First-principles data

YFeW2O8 (space group P-1, triclinic) | r2SCAN+U | density: 7.50 g/cm³ | energy above competing phases: 5 meV/atom
Mg3Se2S (space group P-3m1) | r2SCAN+rVV10 | density: 3.76 g/cm³ | energy above competing phases: 11 meV/atom | cohesive energy: 3.86 eV/atom
YAl7N8 (space group Cm, monoclinic) | HSE06 | density: 3.60 g/cm³ | energy above competing phases: 150 meV/atom
Sr4Ca11VO16 (space group I4/mmm) | r2SCAN0 | density: 3.99 g/cm³ | energy above competing phases: 58 meV/atom
Ag3PSe4 (space group Pmn21) | r²SCAN | density: 5.71 g/cm³ | energy above competing phases: 2 meV/atom | cohesive energy: 2.92 eV/atom
Ti3SnC2 MAX phase | r²SCAN | density: 5.97 g/cm³ | energy above competing phases: -16 meV/atom | cohesive energy: 6.32 eV/atom | states at Fermi level: 0.33 per eV per atom; vs lab value: density 5.95 g/cm³ (theoretical density from lattice parameters)
Mg2SnSiP4 (space group I-4, tetragonal) | r2SCAN+rVV10 | density: 2.92 g/cm³ | energy above competing phases: 4 meV/atom | cohesive energy: 3.72 eV/atom
Rh6Ga19 (space group C2/m, monoclinic) | revTPSS | density: 8.18 g/cm³ | states at Fermi level: 0.21 per eV per atom
U3Co2Si7 (space group Cmmm) | r²SCAN | density: 8.69 g/cm³ | energy above competing phases: -2 meV/atom | cohesive energy: 5.38 eV/atom | states at Fermi level: 0.52 per eV per atom
LaRhGe (space group P4/nmm, tetragonal), no spin | r2SCAN+rVV10 | density: 8.05 g/cm³ | cohesive energy: 5.63 eV/atom | states at Fermi level: 0.561 per eV per atom
Cu3PSe2S2 (space group Pmn21, orthorhombic) | r²SCAN | density: 4.92 g/cm³ | energy above competing phases: 19 meV/atom | cohesive energy: 3.52 eV/atom
CaCrTi(PO4)3 (space group R3c, rhombohedral) | r2SCAN+U | density: 3.09 g/cm³ | energy above competing phases: -5 meV/atom
Ag2CuPSe4 (space group P1), no spin | r²SCAN | density: 5.70 g/cm³ | cohesive energy: 3.06 eV/atom
anti-La2O3-type Mg3N2 | r²SCAN | density: 2.93 g/cm³ | cohesive energy: 3.73 eV/atom; vs lab value: Mg3N2 (Ia-3): cohesive energy 439.58 kcal/mol (0 K); Mg3N2 (cubic, Ia-3): density 2.71 g/cm³ (298 K)
TmCuPb (space group P63mc, hexagonal) | r²SCAN | density: 11.29 g/cm³ | energy above competing phases: 30 meV/atom | states at Fermi level: 0.12 per eV per atom
BaAg2GeS4 (space group I-42m, tetragonal) | r²SCAN | density: 4.85 g/cm³ | energy above competing phases: -33 meV/atom | cohesive energy: 3.85 eV/atom; vs lab value: density 4.898 g/cm³ (tetragonal, calculated from X-ray cell)
Cr4Re (space group I4/m, tetragonal) | r²SCAN | density: 10.17 g/cm³ | energy above competing phases: 73 meV/atom | cohesive energy: 4.23 eV/atom | states at Fermi level: 0.51 per eV per atom
Rb2LiYI6 (space group Fm-3m, cubic) | r²SCAN | density: 4.01 g/cm³ | energy above competing phases: 30 meV/atom | cohesive energy: 3.08 eV/atom
SrCu3Si2 (space group P6/mmm, hexagonal) | r²SCAN | density: 5.77 g/cm³ | energy above competing phases: 184 meV/atom | cohesive energy: 3.95 eV/atom | states at Fermi level: 0.36 per eV per atom
ZnAlSbTe (space group R3m) | r2SCAN+rVV10 | density: 4.89 g/cm³ | energy above competing phases: 137 meV/atom | cohesive energy: 2.93 eV/atom
LaMgAg4 (space group Cmmm) | r²SCAN | density: 7.64 g/cm³ | energy above competing phases: 36 meV/atom | cohesive energy: 3.08 eV/atom | states at Fermi level: 0.59 per eV per atom
TaPt4 (space group I4/m, tetragonal) | r²SCAN | density: 20.51 g/cm³ | energy above competing phases: 58 meV/atom | cohesive energy: 6.70 eV/atom | states at Fermi level: 0.98 per eV per atom
anti-CdI2-type Ag2F | rev-vdW-DF2 | density: 8.71 g/cm³ | energy above competing phases: -31 meV/atom | states at Fermi level: 0.12 per eV per atom; vs lab value: density 8.6 g/cm³ (298 K)
Ag2CdSiTe4 (space group I-42m) | r2SCAN+rVV10 | density: 5.80 g/cm³ | energy above competing phases: 12 meV/atom | cohesive energy: 2.97 eV/atom
BiIn2Te3 (space group Immm, orthorhombic) | r2SCAN+rVV10 | density: 7.23 g/cm³ | energy above competing phases: 59 meV/atom | cohesive energy: 2.87 eV/atom | states at Fermi level: 0.46 per eV per atom
Ca2Pt2Al (space group Fdd2) | r²SCAN | density: 7.65 g/cm³ | energy above competing phases: 29 meV/atom | cohesive energy: 4.88 eV/atom | states at Fermi level: 0.40 per eV per atom
NiCu8 (space group P-3m1, trigonal) | r²SCAN | density: 9.26 g/cm³ | energy above competing phases: 8 meV/atom | cohesive energy: 3.97 eV/atom | states at Fermi level: 0.35 per eV per atom
GdRhTe (space group P63mc) | r²SCAN | density: 9.60 g/cm³ | energy above competing phases: 97 meV/atom | cohesive energy: 5.03 eV/atom | states at Fermi level: 0.15 per eV per atom
alpha-Al2O3 (space group R-3c) | r²SCAN | density: 3.98 g/cm³ | cohesive energy: 6.45 eV/atom; vs lab value: density 3.9 g/cm³ (Dupont fibre), cohesive energy 731 kcal/mol (corundum)
BaPtSn3 (space group I4mm, tetragonal) | r²SCAN | density: 8.42 g/cm³ | energy above competing phases: -64 meV/atom | cohesive energy: 4.23 eV/atom | states at Fermi level: 0.34 per eV per atom
MgNi5As2 (space group Immm, orthorhombic) | PBEsol | density: 7.46 g/cm³ | energy above competing phases: 55 meV/atom | states at Fermi level: 0.61 per eV per atom
Hf6Pd7Al16 (space group Fm-3m, cubic) | r²SCAN | density: 8.00 g/cm³ | energy above competing phases: -28 meV/atom | cohesive energy: 5.04 eV/atom | states at Fermi level: 0.22 per eV per atom